We ran HSEsol on Fe<sub>2</sub>C (iron carbide) (Pnnm, no. 58) and found that its DOS near E<sub>F</sub> (about ±0.4 eV) is 0.323 states/eV per atom, its electron spin polarization in an energy window around E<sub>F</sub> is -12.15 % and its largest single-site spin moment (m<sub>max</sub>) is 2.275 Bohr magnetons. When the Y-Cd compound YCd<sub>3</sub> (Fm-3m, no. 225) is calculated with r2SCAN meta-GGA, the DOS near E<sub>F</sub> (about ±0.4 eV) is 0.301 states/eV per atom. When CaAuBi (P63mc) is calculated with DFT (PBEsol), the DOS near E<sub>F</sub> (about ±0.4 eV) is 0.238 states/eV per atom. When CuAuSn (I4/mmm) is calculated with HSE03+SOC, the DOS near E<sub>F</sub> (about ±0.4 eV) is 0.267 states/eV per atom. We ran DFT (PBEsol) on ScZr<sub>3</sub>P<sub>2</sub> (scandium zirconium phosphide) (I4mm, no. 107) and found that its DOS near E<sub>F</sub> (about ±0.4 eV) is 0.574 states/eV per atom. We ran HISS on Pd3Pt3Cu4 (P2/c) (2 + 2 superlattice) and found that its DOS near E<sub>F</sub> (about ±0.4 eV) is 0.498 states/eV per atom. We ran HSE06 hybrid DFT on rock salt InP (Fm-3m, no. 225) and found that its DOS near E<sub>F</sub> (about ±0.4 eV) is 0.392 states/eV per atom. We ran DFT-LDA on beta-Cu<sub>3</sub>Ti and found that its DOS near E<sub>F</sub> (about ±0.4 eV) is 0.595 states/eV per atom. When Ta4FeCo (I422) is calculated with DFT-LDA, the DOS near E<sub>F</sub> (about ±0.4 eV) is 1.054 states/eV per atom. We ran MS-B86bl on Zr<sub>2</sub>CoNiGe<sub>2</sub> (zirconium cobalt nickel germanide) (Pmc2<sub>1</sub>, no. 26) ((1,1) superlattice) and found that its DOS near E<sub>F</sub> (about ±0.4 eV) is 0.638 states/eV per atom. When PuSn2 (P6/mmm) is calculated with vdW-DF-cx, the DOS near E<sub>F</sub> (about ±0.4 eV) is 2.116 states/eV per atom, the electron spin polarization in an energy window around E<sub>F</sub> is 69.76 % and the largest single-site spin moment (m<sub>max</sub>) is 5.472 Bohr magnetons. We ran r2SCAN meta-GGA on IrRhSi<sub>2</sub> (iridium rhodium silicide) (Pmn2<sub>1</sub>, no. 31) ((2,2) superlattice) and found that its DOS near E<sub>F</sub> (about ±0.4 eV) is 0.307 states/eV per atom. When IrGe (iridium germanide) (P6<sub>3</sub>/mmc, no. 194) is calculated with revTPSS, the DOS near E<sub>F</sub> (about ±0.4 eV) is 0.345 states/eV per atom. We ran TASK on the Sc-Co-Ga compound ScCo<sub>2</sub>Ga<sub>2</sub> (I4/mmm, no. 139) and found that its DOS near E<sub>F</sub> (about ±0.4 eV) is 0.658 states/eV per atom. We ran HSE06 hybrid DFT on ordered Ta<sub>0.5</sub>Nb<sub>0.5</sub>Al<sub>3</sub> (P4/nmm, no. 129) ((2,2) superlattice) and found that its DOS near E<sub>F</sub> (about ±0.4 eV) is 0.110 states/eV per atom, its G<sub>Hill</sub> is 116.1 GPa, its modulus of elasticity (Hill average) is 272.6 GPa, its isotropic Poisson ratio (VRH) is 0.174, its longitudinal wave speed c<sub>L</sub> in a polycrystal is 7.146 km s⁻¹ and its transverse acoustic velocity v<sub>T</sub> in polycrystalline form is 4.490 km s⁻¹. We ran r2SCAN meta-GGA on Ag<sub>2</sub>AsPSe<sub>2</sub> (P2<sub>1</sub>/m, no. 11) ((1,1) superlattice) (remark: doubtful: the average over energy may be far from the value at the Fermi level itself, and can even change the other way) and found that its DOS near E<sub>F</sub> (about ±0.4 eV) is 0.152 states/eV per atom. When hcp Lu is calculated with WC, the DOS near E<sub>F</sub> (about ±0.4 eV) is 1.535 states/eV per atom. We ran optPBE-vdW on the Mo-Fe-Co-Ir compound Mo<sub>2</sub>FeCoIr<sub>4</sub> (Pmmm, no. 47) ((2,2) superlattice) and found that its DOS near E<sub>F</sub> (about ±0.4 eV) is 0.955 states/eV per atom. We ran r2SCAN meta-GGA on the Ti-Ir-Rh compound TiIrRh (P2/m, no. 10) ((1,1) superlattice) and found that its DOS near E<sub>F</sub> (about ±0.4 eV) is 0.640 states/eV per atom. When GaGeScTe (P2<sub>1</sub>/m, no. 11) ((2,2) superlattice) is calculated with DFT (PBEsol), the DOS near E<sub>F</sub> (about ±0.4 eV) is 0.402 states/eV per atom. When the Zn-Co-Pd compound ZnCoPd<sub>6</sub> (P-6m2, no. 187) ((1,1) superlattice) is calculated with HSE06 hybrid DFT, the DOS near E<sub>F</sub> (about ±0.4 eV) is 0.566 states/eV per atom, the electron spin polarization in an energy window around E<sub>F</sub> is -49.51 % and the largest single-site spin moment (m<sub>max</sub>) is 2.460 Bohr magnetons. We ran HSE06 hybrid DFT on VCrN (P31m) (1 + 1 superlattice) and found that its DOS near E<sub>F</sub> (about ±0.4 eV) is 0.576 states/eV per atom and its maximum zone-centre phonon frequency ω<sub>max</sub> of the modelled cell is 698.7 cm^-1. When the Hf-Cr-Cd compound Hf<sub>2</sub>CrCd (P4/mmm, no. 123) is calculated with r2SCAN meta-GGA, the DOS near E<sub>F</sub> (about ±0.4 eV) is 0.883 states/eV per atom. When the Ti-Mn-Co-Ga compound TiMnCoGa (F-43m, no. 216) is calculated with optB88-vdW, the DOS near E<sub>F</sub> (about ±0.4 eV) is 1.002 states/eV per atom, the electron spin polarization in an energy window around E<sub>F</sub> is -61.71 % and the largest single-site spin moment (m<sub>max</sub>) is 0.898 Bohr magnetons.